DFT results

Within r²SCAN, Cs2SiF6 (Fm-3m) is found to have a calculated band gap of 8.1 eV.
Within HSE06, BaGaSnH (P3m1) is found to have a calculated band gap of 0.7 eV.
Within HSE06, GeTiO4 (F-43m) is found to have a calculated band gap of 6.0 eV.
NaCrSe2 (R-3m) was studied in HSE06, where its calculated band gap equals 1.3 eV.